DFT results

Crystal & Space group & System & Method & Remark & Result \\
\hline
CuAl & P21/m & (010) face, 11.9 Å film & vdW-DF-C09 & - & WF 4.6 eV \\
Ge3Si & R-3 & As_Si, 1 in 16 & SevenNet-l3i5 (machine-learned potential) & - & substitution energy E_sub -0.2 eV \\
Al3MoTi2 & Cmmm & (100) face, 4.1 Å film & HSE12 & - & computed Eg 0.0 eV \\
Fe2BaC2 & I4/mmm & Fe_i^{0}, 25-atom cell & PBEsol & - & greatest distance moved by any host atom 0.446 Å \\
TiZrSi & P4/nmm & (100) face, 7.5 Å film & PBEsol & - & γ_surf 2.4 J m⁻² \\
Ag6Au7 & R-3m & (10-11) face, 4.6 Å film & HSE06 & doubtful & WF 4.8 eV \\
PdZr2Ge2 & P4/mbm & (100) face, 9.9 Å film & PBEsol & - & WF 3.6 eV \\
CuAl2-type iron digermanide & - & - & PET-OMat-S (machine-learned potential) & - & formation enthalpy -0.1 eV atom⁻¹ \\
AlZnFe2 & P4/mmm & Zn_Al^{0}, 32-atom cell, from the pure elements & r2SCAN & - & energy of formation 0.4 eV \\
AlAu2Ca & R-3m & - & PBEsol+D3(BJ) & - & DOS within ~0.2 eV of EF 0.457 states/eV per atom; mean Fermi speed 7.842 10⁵ m/s \\
Cu2Pt2Y & I4/mmm & (100) face, 3.7 Å film & HSE12s & doubtful: it includes the strain energy of another functional's geometry & γ_surf 1.4 J m⁻² \\
HgTeCl & P-1 & - & r2SCAN+D3(BJ) & - & mh* (harmonic average over directions) 0.297 m₀ \\
KCl2 & C2/m & (010) face, 6.5 Å film & HSE06 & - & γ_surf 0.3 J m⁻² \\
CuSrGe & I41md & (110) face, 12.1 Å film & LDA & - & DOS within ~0.2 eV of EF 0.638 states/eV per atom \\
Sn3Ti5 & P63/mcm & Hf_Ti (15-fold site), 1 in 20 & r2SCAN & - & cell length a 8.042 Å; unit-cell edge length c 5.432 Å; average nearest-neighbor distance at the 15-coordinate dopant site 3.233 Å; per-atom volume change ΔV/V0 0.599 % \\
HgSn5Se6 & C2/m & (010) face, 18.8 Å film & optPBE-vdW & - & WF 4.6 eV \\